Zr$_{2}$TiMnS$_{6}$ in R3, #146, Va$_{Zr}^{0}$ (site 1 of 2), cell size N$_{atoms}$ = 30 by GGA-PBEsol => density of states within about 0.4 eV of the Fermi energy 0.438 states/eV per atom, spin polarization ratio near the Fermi energy -7.02 %, M$_{tot}$ per cell 12.49 μB, largest local spin magnetic moment μ$_{spin}$ 3.740 μB